First-principles data

With ωB97X-D3(BJ), we obtain for gaseous AlOCl2 (name: dichlorooxoaluminium) a zero-point vibrational energy (ZPVE) of 0.153 eV.
Calculations on gaseous SnMe(NMe2) (name: (dimethylamido)(methyl)tin) with ωB97X-D3(BJ) yield a zero-point vibrational energy (ZPVE) of 3.205 eV.
Calculations on gaseous TaF2Cl3⁺ (doublet, cation of: trichlorodifluorotantalum) with ωB97X-D3(BJ) yield a zero-point vibrational energy (ZPVE) of 0.234 eV, a lowest harmonic vibrational frequency of 24 cm-1 and a maximum harmonic vibrational wavenumber of 766 cm-1.
Calculations on gaseous BCl(OMe)⁻ (singlet, anion of: chloro(methoxo)boron) with ωB97X-D3(BJ) yield a zero-point vibrational energy (ZPVE) of 1.216 eV, a lowest harmonic vibrational frequency of 118 cm-1 and a maximum harmonic vibrational wavenumber of 3091 cm-1.
Calculations on gaseous Sc(MeCp)⁺ (doublet, cation of: (methylcyclopentadienyl)scandium) with ωB97X-D3(BJ) yield a zero-point vibrational energy (ZPVE) of 3.051 eV.
Calculations on gaseous Re(OH)⁺ (sextet, cation of: hydroxorhenium) with ωB97X-D3(BJ) yield a zero-point vibrational energy (ZPVE) of 0.327 eV.
With ωB97X-D3(BJ), we obtain for gaseous Zn(OtBu) (name: (tert-butoxo)zinc) a zero-point vibrational energy (ZPVE) of 3.412 eV.
With ωB97X-D3(BJ), we obtain for gaseous Pt(O2CH) (name: (formato)platinum) a zero-point vibrational energy (ZPVE) of 0.630 eV, a lowest harmonic vibrational frequency of 175 cm-1 and a maximum harmonic vibrational wavenumber of 3107 cm-1.